Simulation summary

With r2SCAN, we obtain for an O-for-B substitution in ditungsten boride (I4/mcm) (12.5% O-doped) a DOS within ~0.4 eV of EF of 0.579 states/eV per atom.
Calculations on an As-for-S substitution (site 2 of 3) in Si2S3Se (Cm) (1 of 24 replaced) with r²SCAN+D3(BJ) yield a total spin moment per cell of 1 Bohr magnetons and a highest spin magnetic moment among all atomic sites of 0.372 Bohr magnetons.
With PBEsol, we obtain for Al2NiY (1 0 0) (Cmmm) (d_slab = 8.3 Å) a surface energy σ of 1.63 J m⁻².
Calculations on La2Rh4GaSn3 (P-4m2) with r²SCAN+SOC yield a DOS within ~0.4 eV of EF of 0.662 states/eV per atom.
With HISS, we obtain for CuMn2V6Ti6 (Fmmm) a DOS within ~0.4 eV of EF of 0.765 states/eV per atom.
With HSE06, we obtain for the (11-20) surface of HfTi3As2P2 (P3m1) (5.3 Å film) an E_vac − EF of 4.28 eV.
Calculations on H8CdCuO4Cl4 (P-1) with r2SCAN yield a highest spin magnetic moment among all atomic sites of 0.668 Bohr magnetons.
Calculations on BaSrCdAs2 (Cmc21) with HSE06 yield an E_form of -1.12 eV/atom.
Calculations on a Se-for-Br substitution (4-fold site) in cesium tribromide (Pnma) (1 of 24 replaced) with r²SCAN+D3(BJ) yield a total spin moment per cell of 1 Bohr magnetons and a highest spin magnetic moment among all atomic sites of 0.421 Bohr magnetons.
Calculations on the (110) surface of La3CuO6 (P2/m) (6.3 Å film) with PBEsol yield an ionization potential of 5.17 eV.
With HSE06, we obtain for Co3Si (1 0 0) (I4/mmm) (d_slab = 3.5 Å) (remark: doubtful: it includes the strain energy of another functional's geometry) a surface energy σ of 1.04 J m⁻².
Calculations on TiHfSe4 (1 1 0) (Imma) (d_slab = 10.3 Å) with HSE06 yield an E_vac − E_CBM of 5.07 eV.
With PET-MAD-S 1.6 (machine-learned potential), we obtain for an Al-for-Si substitution (site 1 of 2) in WHfSi2C4 (P3m1) (1 of 8 replaced) a substitutional energy of 0.41 eV.
With r2SCAN, we obtain for the (11-20) surface of NbCoGe (P63mc) (6.0 Å film) an E_vac − EF of 4.54 eV.
With HSE06, we obtain for V3Ti5N2 (I4/mmm) a calculated band gap Eg of 0.00 eV.
Calculations on a neutral Se vacancy in VAu3Se4 (P-43m) (32-atom simulation cell) with Hartree-Fock yield a calculated largest Eg near the Fermi energy of 4.761 eV and a calculated electronic gap between occupied and empty levels of 4.761 eV.
Calculations on an atomically thin sheet of Zr3HfS8 (P2/m) (2 ML) with rVV10 yield a direction-averaged hole mass mh (harmonic mean) of 0.275 m₀.
With r²SCAN+D3(BJ), we obtain for ScBr2I (C2/m) a volume per atom of 33.3 Å³ per atom.
Calculations on In2Hf (P4/mmm) with LDA yield a DOS within ~0.4 eV of EF of 0.712 states/eV per atom.
Calculations on Sc4Pt2AuAg (R-3m) with r2SCAN yield a lattice parameter along the a axis of 4.711 Å, a cell parameter along the c axis of 23.18 Å, a density of 9.779 g/cm3, a mean NN distance of 2.854 Å and a shortest interatomic contact of 2.826 Å.
With r2SCAN, we obtain for a Cu-for-Zn substitution in zinc metagermanate ilmenite (1 of 8 replaced) a substitutional energy of 2.50 eV.
Calculations on a Cl-for-O substitution (next to 3 Co and 1 Cu) in CrCoCu2O4 (C2/m) (1 of 16 replaced) with optB88-vdW yield a highest spin magnetic moment among all atomic sites of 2.642 Bohr magnetons.
With r2SCAN, we obtain for the (100) surface of V5Pd (C2/m) (13.3 Å film) a mean NN distance of 2.473 Å, a z_max − z_min of the slab's atomic positions of 11.89 Å and a shortest interatomic contact of 2.189 Å.
With PBEsol, we obtain for the neutral C interstitial in Zn8Hf3Sc (P3m1) (36-atom simulation cell) a DOS within ~0.4 eV of EF of 0.743 states/eV per atom.
Calculations on orthorhombic beryllium silicon nitride (1 0 0) (Pna2_1) (d_slab = 5.0 Å) with BEEF-vdW (remark: doubtful: it includes the strain energy of another functional's geometry) yield a surface energy σ of 2.10 J m⁻².
Calculations on the (11-20) surface of MgGa (P-6m2) (9.5 Å film) with rev-vdW-DF2 (remark: doubtful) yield a DOS within ~0.2 eV of EF of 0.412 states/eV per atom.
With HSE06, we obtain for tetragonal tungsten monoboride (1 0 0) (d_slab = 7.8 Å) a DOS within ~0.2 eV of EF of 0.435 states/eV per atom.
Calculations on an I-for-Se substitution (next to 3 Nb) in MoNbS2Se2 (P3m1) (1 of 8 replaced) with optB88-vdW yield a DOS within ~0.4 eV of EF of 0.306 states/eV per atom.
With HSE06, we obtain for a neutral Se interstitial in Cd6S2Se3Te (P3m1) (48-atom cell) a calculated largest Eg near the Fermi energy of 0.742 eV and a calculated electronic gap between occupied and empty levels of 0.742 eV.
With PBEsol, we obtain for a neutral Pu vacancy in fluorite-type plutonium dihydride (24-atom simulation cell) (remark: not the ground state) a DOS within ~0.4 eV of EF of 1.530 states/eV per atom, a spin polarization ratio near the Fermi energy of 87.99 %, a total spin moment per cell of 38.15 Bohr magnetons and a highest spin magnetic moment among all atomic sites of 4.329 Bohr magnetons.
With PBEsol, we obtain for Fe substituting for Mn in Mn2Rh3Sb (P-3m1) (1 in 12) a DOS within ~0.4 eV of EF of 0.710 states/eV per atom, a spin polarization ratio near the Fermi energy of -23.61 %, a total spin moment per cell of 54.95 Bohr magnetons and a highest spin magnetic moment among all atomic sites of 3.824 Bohr magnetons.
With r2SCAN, we obtain for AgCaSb (0 1 0) (Pnma) (d_slab = 9.1 Å) an E_vac − E_CBM of 3.14 eV.